RhPd$_8$ (I4/mmm, No. 139), (110)-oriented surface, 11.6 Å thick film by PBEsol → surface energy γ 1.91 J m-2
ordered Sn$_{0.3125}$Ge$_{0.3125}$Si$_{0.375}$ (P1, No. 1), neutral germanium vacancy (site 2 of 5), 32-site supercell, all Δμ = 0 relative to the elemental phases by PBEsol (remark: doubtful) → formation energy E$_f$ 0.67 eV
Nb$_{11}$Mo (Cmmm, No. 65), (010)-oriented surface, 6.9 Å thick film by r2SCAN → electron work function 4.66 eV
MgPtAs (F$\bar{4}$3m, No. 216), (110)-oriented surface, 10.7 Å thick film by HSE06 → electron work function 4.35 eV
Zr$_2$Ni$_{12}$Si$_7$ (P$\bar{3}$, No. 147), antimony on the silicon site (6-fold site), 1/14 substitution by r2SCAN+SOC → mean density of states in a window of roughly ±0.4 eV centred on E$_F$ 0.516 states/eV per atom
HgMg2ZnTe4 (Pmm2) by WC → electron effective mass 0.10 m0
La$_2$Au$_3$Cu (Pmm2, No. 25), neutral antisite lanthanum on the gold sublattice (next to 3 Au), 24-site supercell, all Δμ = 0 relative to the elemental phases by r2SCAN → formation energy E$_f$ 1.94 eV
Y$_3$CoTe (P2$_1$/m, No. 11) by vdW-DF2 (remark: doubtful: it includes the strain energy of another functional's geometry) → E$_f$ -0.57 eV/atom
BaCuSF (P4/nmm), (100) surface, 8.1 Å film by r2SCAN+D4+SOC → ionization potential (IP) 3.66 eV
yavapaiite-type SrGeP$_2$O$_8$ (C2/m, No. 12) by HSE06 → calculated max. energy gap near E$_F$ 6.450 eV, calculated energy separation between the highest filled and lowest empty states 6.450 eV
B2 RhAl (Pm$\bar{3}$m, No. 221), lithium on the aluminum site, 1/16 substitution by optB88-vdW (remark: doubtful: it includes the strain energy of another functional's geometry) → substitutional energy 0.29 eV
TiCoAl (I4mm, No. 107), (100)-oriented surface, 4.2 Å thick film by r2SCAN → calculated band gap 0.00 eV
TiTa$_8$ (I4/mmm, No. 139) by r2SCAN+SOC → mean density of states in a window of roughly ±0.2 eV centred on E$_F$ 1.483 states/eV per atom
ordered LaNiAs$_{0.5}$P$_{0.5}$ (P$\bar{6}$m2, No. 187), (11$\bar{2}$0)-oriented surface, 8.1 Å thick film by PBEsol → mean density of states in a window of roughly ±0.2 eV centred on E$_F$ 0.324 states/eV per atom
Al2PAs (C2), neutral P vacancy (site 1 of 3), 36-atom cell, from the pure elements by BLYP+D3 (remark: doubtful: it includes the strain energy of another functional's geometry) → formation energy E$_f$ 4.45 eV
WAlO$_4$ (Cmmm, No. 65), (100)-oriented surface, 6.3 Å thick film by WC → electron work function 6.92 eV
ScInSe$_2$ (R3m, No. 160) by HSE06 → average volume per atom 25.7 Å^3/atom
Mn2YPN (Cmcm, No. 63), (100)-oriented surface, t_film = 3.6 Å by PBEsol+SOC (remark: doubtful) → mean density of states in a window of roughly ±0.2 eV centred on E$_F$ 0.876 states/eV per atom
Ca$_5$Pd$_2$ (C2/c, No. 15), (001)-oriented surface, 3.8 Å thick film by LDA (remark: doubtful: it includes the strain energy of another functional's geometry) → surface energy γ 0.74 J m-2
Rb3AuI2 (I4/mmm), (100) surface, 5.1 Å film by r2SCAN+D4 → surface energy γ 0.19 J m-2
YScGa$_2$N$_4$ (P2/m, No. 10), neutral fluorine at an interstitial site, 32-atom supercell by PBEsol → calculated max. energy gap near E$_F$ 1.040 eV, calculated energy separation between the highest filled and lowest empty states 0.000 eV
Ba$_3$SrNb$_2$O$_9$ (P$\bar{3}$m1, No. 164), chlorine on the oxygen site (6-fold site), 1/18 substitution by LAK (remark: doubtful) → total magnetic moment per cell 0.365 μ_B, maximum site-projected spin moment 0.225 μ_B
CoAgCu (C2/m, No. 12) by PBEsol → mean density of states in a window of roughly ±0.2 eV centred on E$_F$ 0.798 states/eV per atom, spin polarization near the Fermi level -58.71 %, shear modulus (VRH average) 45.77 GPa, polycrystalline Young's modulus (Hill) 125.2 GPa, maximum site-projected spin moment 1.630 μ_B, Voigt-Reuss-Hill Poisson ratio ν$_{VRH}$ 0.367
Sr$_2$Mg$_2$GaSn (Pmc2$_1$, No. 26) by PBEsol → average volume per atom 27.7 Å^3/atom